formula	space group	method	cell volume per atom [Å³ per atom]
ordered Sn₀.₁₂₅Si₀.₈₇₅	No. 215	optB88-vdW	22